DFT results

W at the fcc Ir Σ5 (210)[001] symmetric tilt GB, solute swapped for an Ir atom 1.2 Å from the plane of the boundary, one per 0.83 nm² of boundary area
functional: r2SCAN
remark: this method missed its lab check
solute segregation energy, referenced to a substitutional site in bulk Ir (negative values favour segregation): 0.14 eV